With harmonic transition-state theory on r2SCAN+rVV10//rev-vdW-DF2, we obtain for the reaction Ni(dmap)* → Ni(CH3N(CH3)CH2C(CH3)O)* + H* on Al/Ni-terminated NiAl(110) (dmap: 1-dimethylamino-2-propoxide) (remark: the same calculation in rev-vdW-DF2 missed its lab check on barriers; the barrier may be too low, as DFT didn't follow the whole path) a log10 of the rate constant of the forward reaction in s⁻¹ at 200 °C of 3.1, a log10 of the rate constant of the forward reaction in s⁻¹ at 300 °C of 4.8, a log10 of the rate constant of the forward reaction in s⁻¹ at 400 °C of 6.1 and a 300 °C reverse rate constant per site at unit coverages, log10(k/s⁻¹) of 9.1.